Computed values

Vacancy-mediated migration of silver in VN (P-6m2) (on N's site, paired with a vacancy of N) was studied in RPBE on r2SCAN geometries (remark: not checked against measurements; the host rearranges differently round the pair and the lone vacancy), where its solute-vacancy binding energy (positive if they attract) equals 0.91 eV.
Vacancy-mediated migration of rhodium in AuAl2 (Fm-3m) (on Al's site, paired with a vacancy of Al) was studied in r²SCAN (remark: not checked against measurements), where its solute-vacancy binding energy (positive if they attract) equals 1.32 eV.
Within r²SCAN, vacancy-mediated migration of yttrium in RuTi (Pm-3m) (starting from Y on Ru's site and a vacancy of Ru, whose lowest pair has Y moved to Ti's site) (remark: not checked against measurements; a structure wasn't relaxed in its final electronic state; may not be converged with the cell's size; the host rearranges differently round the pair and the lone vacancy) is found to have a solute-vacancy binding energy (positive if they attract) of 1.36 eV.
Sb migration by the vacancy mechanism in TaC (Fm-3m) (on Ta's site, paired with a vacancy of Ta) was studied in RPBE on r2SCAN geometries (remark: not checked against measurements), where its solute-vacancy binding energy (positive if they attract) equals 0.10 eV.